Relaxed structures from a DFT study of P on Si's site next to Sc on Si's site in SiC (P63mc); 4H polytype

They can include metastable forms, forms that only their symmetry keeps from distorting, and reference structures, such as a clean host or a free molecule. Many lattices were held, and may come from another functional. Learned potentials proposed many of the starting structures, and made any amorphous part.

A supercell with the defect (48 C, 1 P, 1 Sc and 46 Si atoms), relaxed in r2SCAN:
96
Lattice="9.2337 5.3311 0 -9.2337 5.3311 0 0 5.3311 10.0772" pbc="T T T"
Si 1.537 2.613 0.001
Si -6.149 5.331 0.006
Si 6.139 5.329 0.013
Si 4.622 7.986 0.002
Si 0.013 10.653 0.004
C -1.538 2.655 1.823
C 1.539 2.662 1.892
C -6.155 5.329 1.897
C -3.079 5.329 1.885
C 3.08 5.33 1.887
C 6.155 5.326 1.897
C -4.62 7.996 1.886
C -1.54 7.998 1.889
C 1.542 8 1.888
C 4.618 7.995 1.887
C 0.001 10.657 1.891
C 0.005 5.333 2.044
Si 0.014 1.764 2.517
Si -4.615 4.441 2.519
Si 1.537 4.449 2.538
Si 4.611 4.438 2.521
Si -1.53 4.46 2.522
Si -6.153 7.106 2.523
Si -3.078 7.108 2.514
Si 0.003 7.104 2.534
Si 3.075 7.105 2.518
Si 6.145 7.097 2.513
Si -1.536 9.768 2.526
Si 1.542 9.769 2.528
C -1.553 4.428 4.415
C 1.557 4.437 4.43
C -6.153 7.106 4.415
C -3.079 7.102 4.407
C 0.002 7.124 4.43
C 3.081 7.105 4.413
C 6.161 7.106 4.404
C -4.616 9.768 4.411
C -1.535 9.774 4.422
C 1.538 9.776 4.424
C 4.619 9.768 4.409
C -0.004 12.438 4.414
Si -3.08 5.326 5.036
Si 0.001 5.332 5.022
Si 3.082 5.329 5.042
Si -7.69 8.003 5.037
Si -4.616 7.994 5.038
Si -1.543 7.994 5.027
Si 1.542 7.997 5.041
Si 4.618 7.995 5.036
Si 7.691 7.999 5.038
Si -3.081 10.657 5.031
Si 3.084 10.659 5.033
Si 0.001 10.66 5.064
C -0.004 5.333 6.926
C -4.617 7.995 6.931
C -1.555 7.985 6.905
C 1.546 7.988 6.924
C 4.619 7.994 6.927
C -6.153 10.664 6.925
C -3.089 10.654 6.914
C 3.092 10.656 6.909
C 6.156 10.662 6.925
C -1.54 13.337 6.912
C 1.539 13.34 6.912
C 0.001 10.656 6.985
Si -1.545 6.219 7.542
Si -0.015 8.832 7.541
Si -3.072 8.88 7.539
Si -0.002 14.216 7.549
Si 1.542 6.212 7.557
Si -6.153 8.893 7.558
Si 3.075 8.887 7.552
Si 6.154 8.889 7.557
Si 4.619 11.549 7.559
Si -4.622 11.55 7.559
Si -1.579 11.576 7.556
Si 1.584 11.578 7.554
C -0.062 8.615 9.397
C 3.05 8.89 9.449
C -1.727 11.669 9.378
C 1.74 11.676 9.373
C -0.004 14.223 9.447
C -1.563 6.232 9.476
C 1.553 6.184 9.455
C -6.115 8.921 9.453
C -3.018 8.852 9.466
C 6.134 8.922 9.452
C -4.643 11.55 9.455
C 4.65 11.555 9.454
Sc 0.01 10.665 9.989
P -1.532 7.948 10.057
Si 4.608 8.001 10.071
Si -3.091 10.691 10.073
Si 3.103 10.684 10.067
Si -1.569 13.349 10.067
Si 1.576 13.354 10.065

A supercell with the defect (48 C, 1 P, 1 Sc and 46 Si atoms), relaxed in HSE06:
96
Lattice="9.2337 5.3311 0 -9.2337 5.3311 0 0 5.3311 10.0772" pbc="T T T"
Si 1.536 2.612 0
Si -6.15 5.332 0.006
Si 6.139 5.329 0.013
Si 4.622 7.986 0.001
Si 0.013 10.654 0.004
C -1.538 2.655 1.821
C 1.54 2.662 1.892
C -6.155 5.329 1.898
C -3.079 5.329 1.885
C 3.08 5.33 1.887
C 6.156 5.325 1.898
C -4.62 7.995 1.886
C -1.54 7.998 1.889
C 1.542 8.001 1.888
C 4.618 7.995 1.887
C 0.001 10.657 1.891
C 0.005 5.332 2.044
Si 0.013 1.765 2.516
Si -4.615 4.441 2.52
Si 1.538 4.448 2.539
Si 4.612 4.438 2.521
Si -1.531 4.459 2.523
Si -6.153 7.106 2.523
Si -3.077 7.107 2.514
Si 0.003 7.104 2.536
Si 3.075 7.104 2.518
Si 6.145 7.097 2.512
Si -1.536 9.768 2.526
Si 1.542 9.769 2.528
C -1.554 4.427 4.415
C 1.557 4.437 4.43
C -6.153 7.105 4.415
C -3.08 7.102 4.407
C 0.002 7.124 4.431
C 3.081 7.105 4.413
C 6.161 7.106 4.404
C -4.616 9.768 4.412
C -1.535 9.774 4.422
C 1.538 9.775 4.424
C 4.619 9.768 4.409
C -0.005 12.438 4.413
Si -3.081 5.326 5.036
Si 0.001 5.331 5.02
Si 3.083 5.329 5.042
Si -7.69 8.002 5.036
Si -4.616 7.994 5.038
Si -1.543 7.994 5.027
Si 1.542 7.997 5.041
Si 4.618 7.995 5.035
Si 7.692 7.999 5.038
Si -3.081 10.657 5.03
Si 3.084 10.659 5.032
Si 0.001 10.66 5.064
C -0.004 5.333 6.926
C -4.616 7.995 6.932
C -1.555 7.985 6.905
C 1.546 7.989 6.924
C 4.619 7.994 6.927
C -6.153 10.664 6.925
C -3.09 10.653 6.914
C 3.092 10.655 6.909
C 6.156 10.662 6.926
C -1.54 13.338 6.912
C 1.539 13.34 6.911
C 0.001 10.656 6.984
Si -1.545 6.219 7.543
Si -0.015 8.832 7.541
Si -3.072 8.88 7.54
Si -0.001 14.216 7.549
Si 1.542 6.212 7.557
Si -6.154 8.893 7.558
Si 3.075 8.887 7.552
Si 6.154 8.889 7.557
Si 4.619 11.549 7.559
Si -4.622 11.55 7.559
Si -1.579 11.576 7.554
Si 1.584 11.578 7.552
C -0.064 8.615 9.398
C 3.051 8.891 9.45
C -1.727 11.669 9.378
C 1.741 11.676 9.373
C -0.004 14.223 9.447
C -1.563 6.233 9.477
C 1.553 6.184 9.455
C -6.114 8.922 9.453
C -3.016 8.851 9.467
C 6.134 8.923 9.452
C -4.643 11.55 9.455
C 4.651 11.555 9.455
Sc 0.01 10.666 9.988
P -1.534 7.945 10.057
Si 4.608 8.001 10.071
Si -3.092 10.69 10.073
Si 3.105 10.685 10.066
Si -1.57 13.351 10.066
Si 1.578 13.356 10.064

A supercell with the defect (48 C, 1 P, 1 Sc and 46 Si atoms), relaxed in PBEsol:
96
Lattice="9.2337 5.3311 0 -9.2337 5.3311 0 0 5.3311 10.0772" pbc="T T T"
Si 1.538 2.616 0.001
Si -9.222 5.326 0.004
Si -6.15 5.333 0.007
Si 6.14 5.329 0.015
Si 4.621 7.985 0.001
C -1.539 2.655 1.82
C 1.54 2.662 1.892
C -6.156 5.329 1.899
C -3.08 5.328 1.885
C 3.081 5.33 1.888
C 6.156 5.325 1.899
C -4.619 7.995 1.886
C -1.54 7.999 1.889
C 1.541 8.001 1.888
C 4.617 7.995 1.888
C 0 10.658 1.891
C 0.005 5.332 2.035
Si 0.012 1.766 2.516
Si -4.616 4.441 2.52
Si 1.539 4.448 2.535
Si 4.612 4.438 2.522
Si -1.532 4.457 2.518
Si -6.153 7.106 2.524
Si -3.077 7.107 2.514
Si 0.003 7.105 2.532
Si 3.075 7.105 2.518
Si 6.145 7.097 2.513
Si -1.536 9.769 2.527
Si 1.541 9.77 2.529
C -1.553 4.427 4.412
C 1.557 4.438 4.428
C -6.153 7.106 4.416
C -3.08 7.102 4.407
C 0.002 7.124 4.428
C 3.081 7.105 4.412
C 6.162 7.106 4.404
C -4.615 9.768 4.412
C -1.535 9.775 4.422
C 1.538 9.776 4.424
C 4.619 9.767 4.41
C -0.005 12.438 4.413
Si -3.08 5.326 5.036
Si 0.001 5.332 5.018
Si 3.083 5.329 5.042
Si -7.69 8.003 5.035
Si -4.615 7.994 5.039
Si -1.543 7.994 5.027
Si 1.542 7.997 5.041
Si 4.618 7.995 5.036
Si 7.692 7.999 5.039
Si -3.081 10.657 5.031
Si 3.084 10.659 5.033
Si 0.001 10.66 5.065
C -0.005 5.333 6.924
C -4.617 7.994 6.933
C -1.556 7.985 6.905
C 1.546 7.989 6.924
C 4.619 7.994 6.927
C -6.153 10.663 6.926
C -3.089 10.653 6.915
C 3.092 10.655 6.909
C 6.156 10.662 6.926
C -1.54 13.337 6.912
C 1.538 13.34 6.911
C 0.001 10.656 6.983
Si -1.545 6.219 7.545
Si -0.014 8.835 7.54
Si -3.073 8.88 7.541
Si -0.002 14.217 7.549
Si 1.541 6.213 7.557
Si -6.155 8.892 7.558
Si 3.075 8.887 7.552
Si 6.154 8.888 7.558
Si -4.621 11.55 7.56
Si 4.618 11.548 7.56
Si -1.576 11.574 7.554
Si 1.582 11.577 7.551
C -0.064 8.619 9.398
C 3.052 8.89 9.45
C -1.722 11.666 9.38
C 1.736 11.675 9.374
C -0.004 14.225 9.447
C -1.563 6.234 9.477
C 1.552 6.186 9.454
C -3.017 8.849 9.468
C -6.116 8.921 9.453
C 6.135 8.921 9.453
C -4.641 11.55 9.455
C 4.649 11.554 9.455
Sc 0.011 10.664 9.987
P -1.535 7.948 10.058
Si 4.609 8 10.072
Si -3.09 10.685 10.075
Si 3.103 10.682 10.068
Si -1.566 13.35 10.068
Si 1.574 13.357 10.066

A supercell with the defect (48 C, 1 P, 1 Sc and 46 Si atoms), relaxed in RPBE:
96
Lattice="9.2337 5.3311 0 -9.2337 5.3311 0 0 5.3311 10.0772" pbc="T T T"
Si 1.539 2.614 0.001
Si -6.15 5.332 0.007
Si 6.139 5.328 0.014
Si 4.621 7.986 0.001
Si 0.012 10.655 0.003
C -1.539 2.656 1.824
C 1.54 2.662 1.892
C -6.156 5.329 1.898
C -3.08 5.328 1.885
C 3.08 5.33 1.887
C 6.156 5.325 1.899
C -4.619 7.995 1.886
C -1.539 7.998 1.889
C 1.541 8.001 1.888
C 4.618 7.995 1.887
C 0 10.657 1.891
C 0.005 5.332 2.044
Si 0.013 1.765 2.517
Si -4.615 4.441 2.52
Si 1.539 4.448 2.538
Si 4.612 4.438 2.522
Si -1.532 4.458 2.522
Si -6.153 7.106 2.524
Si -3.078 7.107 2.514
Si 0.003 7.106 2.535
Si 3.075 7.105 2.518
Si 6.145 7.097 2.514
Si -1.536 9.769 2.527
Si 1.541 9.77 2.529
C -1.554 4.427 4.414
C 1.557 4.437 4.429
C -6.153 7.106 4.415
C -3.08 7.102 4.407
C 0.002 7.125 4.43
C 3.081 7.105 4.412
C 6.161 7.106 4.404
C -4.616 9.768 4.411
C -1.535 9.775 4.422
C 1.538 9.776 4.423
C 4.619 9.767 4.409
C -0.004 12.438 4.413
Si -3.081 5.326 5.036
Si 0.001 5.332 5.018
Si 3.083 5.329 5.042
Si -7.69 8.002 5.035
Si -4.616 7.994 5.038
Si -1.543 7.994 5.027
Si 1.543 7.997 5.041
Si 4.618 7.995 5.036
Si 7.692 7.999 5.039
Si -3.081 10.657 5.03
Si 3.084 10.659 5.032
Si 0.001 10.66 5.065
C -0.004 5.333 6.924
C -4.618 7.994 6.932
C -1.556 7.985 6.905
C 1.547 7.989 6.924
C 4.619 7.994 6.927
C -6.153 10.664 6.925
C -3.089 10.653 6.914
C 3.092 10.655 6.908
C 6.155 10.662 6.926
C -1.54 13.337 6.912
C 1.538 13.34 6.911
C 0.001 10.657 6.983
Si -1.545 6.219 7.544
Si -0.014 8.834 7.539
Si -3.073 8.88 7.54
Si -0.002 14.217 7.549
Si 1.541 6.212 7.557
Si -6.155 8.892 7.558
Si 3.076 8.887 7.552
Si 6.154 8.888 7.558
Si 4.618 11.548 7.56
Si -4.621 11.55 7.56
Si -1.577 11.574 7.554
Si 1.583 11.577 7.551
C -0.06 8.618 9.396
C 3.051 8.891 9.45
C -1.725 11.667 9.379
C 1.739 11.676 9.373
C -0.004 14.223 9.447
C -1.563 6.23 9.476
C 1.553 6.184 9.454
C -6.115 8.921 9.453
C -3.019 8.852 9.466
C 6.134 8.921 9.452
C -4.642 11.551 9.455
C 4.65 11.555 9.454
Sc 0.011 10.665 9.991
P -1.534 7.948 10.057
Si 4.609 8.001 10.071
Si -3.092 10.687 10.074
Si 3.104 10.683 10.067
Si -1.568 13.35 10.068
Si 1.575 13.357 10.065
